DFT results

With r²SCAN+rVV10, we obtain for the (0 0 1) surface plane of anti-Ruddlesden–Popper Bi2Ca4O an ionisation energy of 3.75 eV.
With r²SCAN+rVV10, we obtain for the (0 0 1) surface plane of tetragonal In3AgAs2S2 (P-4m2, No. 115) an ionisation energy of 5.92 eV.
Calculations on the (30-1) surface of Cd2Si2AsP3 (C2) with DFT-r2SCAN yield an ionisation energy of 5.43 eV.
Calculations on the (001) surface of CsNaS (P4/nmm) with DFT-r2SCAN yield an ionisation energy of 2.61 eV.